Task: estimate the DFT (r2SCAN) result for LaPt4Al3 [R-3m] ((11-20) biaxial strain, ε = +0.75%).
Answer: cell length c 27.12 Å, crystallographic density Dx 11.62 g/cm^3, ⟨dNN⟩ 2.619 Å, min. Al–1NN distance 2.515 Å, longest Al–neighbour distance in the first coordination sphere 2.729 Å and strain perpendicular to the (11-20) plane -0.642 %